CsNa2F3 (Immm, orthorhombic), (010) slab, slab thickness = 11.4 Å by r2SCAN+SOC → E_vac − E_CBM 0.5 eV
ordered Ba1.5Sr0.5ZrS2Te2 (Amm2, orthorhombic) by PET-OMat-S+D3(BJ) (machine-learned potential) → bulk modulus 48 GPa
W2MoSe2Te4 (P-6m2, hexagonal), Fe_Mo defect, site fraction 1/4 by HSE06 (remark: doubtful: it includes the strain energy of another functional's geometry) → energy of substitution 2.7 eV
TiMoSiGe (Pmm2, orthorhombic) by vdW-DF3-opt1 → DOS within ~0.4 eV of EF 0.661 states/eV per atom
wurtzite InN (P63mc), Cr substituting for In, 1 in 24 by HSE12 (remark: doubtful: the moment doesn't fit the electron count, so bands are partly filled on this k-mesh) → calculated widest band gap in the vicinity of the Fermi level 1.201 eV, calculated energy gap between occupied and unoccupied states 0.000 eV, total magnetic moment per cell 2 Bohr magnetons, largest on-site spin moment 1.910 Bohr magnetons [measured: undoped InN (wurtzite, P63mc): band gap = 0.69 eV (298 K)]
Mg11MnB4N12 (Cm, monoclinic), closely spaced impurity pair by PBEsol+DMFT → largest lasting magnetic moment of any d shell in the paramagnetic regime 4.394 Bohr magnetons, maximum instantaneous local moment of a d shell 4.467 Bohr magnetons
TaNi4P2 (P4_2/mnm, tetragonal), (001) slab, slab thickness = 8.7 Å by HSE06 → DOS within ~0.2 eV of EF 0.361 states/eV per atom
GeSi2O6 (C2/c, monoclinic), (001) slab, slab thickness = 9.0 Å by HISS → VBM depth below vacuum 10.2 eV
Ta9Nb2 (C2/m), (001) surface, 10.9 Å film by rev-vdW-DF2 → WF 4.0 eV
VMo4Si10 (I4/mmm, tetragonal), Sb_Si defect (site 5 of 5), 5% Sb substitution by PBEsol → DOS within ~0.4 eV of EF 0.191 states/eV per atom
Mg2RhAl4Ge2 (C2/m, monoclinic), neutral V_Al defect, 36 atoms/cell by HSE06 → DOS within ~0.4 eV of EF 0.161 states/eV per atom
BeZnTe2 (P3m1, trigonal), (11-20) slab, slab thickness = 10.3 Å by r2SCAN+rVV10 → E_vac − E_CBM 3.2 eV
TaPt2Se3Te3 (Cm) by MACE-MPA-0 (machine-learned potential) → lowest zone-centre optic mode frequency (negative when imaginary) 46.27 1/cm
YCuAl2 (C2/m, monoclinic), Ta_Y defect (20-fold site), site fraction 1/9 by rev-vdW-DF2 (remark: doubtful: it includes the strain energy of another functional's geometry) → energy of substitution 2.9 eV
Ta4Mo (R-3m), (0001) surface, 4.7 Å film by PBEsol → surface formation energy 3.4 J m⁻²
Ba2SrAl2As4 (C2/m, monoclinic) by HSE06 → calculated band-gap energy 0.8 eV
Ti2ZnGe3, (110)-oriented film, ~8 Å thick, indexed on the ordered crystal's axes, outermost Ti replaced by Hf by HISS → calculated band-gap energy 0.0 eV
KNaLiRhH6 (F-43m, cubic) by LDA → average volume per atom 10 Å³ per atom
L12 AuCu3 (Pm-3m, cubic), Pd_Au defect, site fraction 1/8 by N12 → DOS within ~0.4 eV of EF 0.261 states/eV per atom
Ba2Au4In3Sb (P-4m2, tetragonal) by HSE12 → DOS within ~0.4 eV of EF 0.425 states/eV per atom
Zr6MnAu (Cmmm, orthorhombic) by WC → DOS within ~0.4 eV of EF 1.082 states/eV per atom
Na2PtTe2 (Cmc21), (010) surface, 11.4 Å film by r2SCAN+SOC (remark: doubtful: it includes the strain energy of another functional's geometry) → surface formation energy 0.4 J m⁻²
In4Ga2As3Sb3 (Pm), neutral As vacancy (site 3 of 3), 24-atom cell by HSE06 → DOS within ~0.4 eV of EF 0.123 states/eV per atom
Mg14MnBi (P-6m2, hexagonal), neutral V_Mg defect (next to 2 Bi and 10 Mg), 32-atom supercell, referenced to the pure elements by HSE06 (remark: doubtful: it includes the strain energy of another functional's geometry) → formation energy 0.5 eV